Hf5Te4 [#87], (110)-oriented surface, Te-terminated, with Hf beneath by DFT-r2SCAN → azimuthally averaged tensile surface stress -0.7 N/m
Sr3CoC3N3 [#176], point defect Si_N by DFT-HSE06 (remark: further charges may be stable) → transition level ε(0/−1) measured from the VBM 0.71 eV, transition level ε(0/−1) measured down from the CBM 0.97 eV
Cu2HgGe0.867Sn0.133S4 [I-42m], random alloy by DFT-r2SCAN → ΔE_f -0.38 eV/atom
C8H16Mn3N6O16 [#2], (110)-oriented surface, terminated by half a plane of H, with half a plane of H and OH beneath by r2SCAN+U+rVV10 → site-projected magnetic moment of the outermost Mn atoms 4.24 μ_B
diamond cubic Si [#227], (Te_Si + Te_Si) complex by DFT-HSE06 → transition level ε(+2/+1) measured from the VBM 0.83 eV, transition level ε(+2/+1) measured down from the CBM 0.31 eV, transition level ε(+1/0) measured from the VBM 1.06 eV, transition level ε(+1/0) measured down from the CBM 0.09 eV
Ni2GeO4 [#227], (100)-oriented surface, terminated by half a plane of Ni2O4, with Ge beneath by r2SCAN+U → out-of-plane displacement of outer nickel atoms (positive away from the slab centre) -0.14 Å, out-of-plane displacement of outer oxygen atoms (positive away from the slab centre) 0.09 Å
Lu6Ge4O17 [#13], (10-2)-oriented surface, O-terminated, with half a plane of O and Lu beneath by DFT-r2SCAN → occupied surface-state level above the bulk VBM 0.15 eV, azimuthally averaged tensile surface stress 1.0 N/m
In3Gd5O [#140], (101)-oriented surface, Gd-terminated, with InO beneath by DFT-r2SCAN → work function 2.95 eV
Mn3Sr2Sb2O2 [#139] by DFT-r2SCAN → net magnetization 0.00 Bohr magnetons per atom
Sn3In4O12 [#1], point defect O_i by DFT-HSE06 (remark: further charges may be stable) → transition level ε(+3/+2) measured from the VBM 0.31 eV, transition level ε(+3/+2) measured down from the CBM 2.43 eV, transition level ε(+2/0) measured from the VBM 0.87 eV, transition level ε(+2/0) measured down from the CBM 1.87 eV, transition level ε(0/−2) measured from the VBM 2.28 eV, transition level ε(0/−2) measured down from the CBM 0.46 eV
Bi4Ge3O12 [#220], Bi–Ge exchange defect, charge: 0 by DFT-r2SCAN → formation energy of a pair of neighbouring anti-site defects 2.60 eV
TaCo2Se3 [#11] by r2SCAN+rVV10 → vertical distance between the top and bottom atoms of a layer 3.55 Å, relaxation strain of the exfoliated layer 0.0 %, interlayer d-spacing of the bulk 6.21 Å, shortest interlayer contact 3.65 Å